DFT results

α-cristobalite SiO2(101) with a single-silanol density of 4.9 nm⁻², reaction O-H* + O-AlMe(OiPr)* → (O)2Al(OiPr)* + CH4 (later ligand exchange; following O-H* + AlMe2(OiPr) → O-AlMe(OiPr)* + CH4; the grafted Al is bonded to one O and one OH of the surface), slab area 1.63 nm² per cell; r²SCAN+rVV10 (remark: this method missed its lab check on barriers); activation energy Ea: 0.80 eV; back-reaction barrier from the surface-bound products: 1.49 eV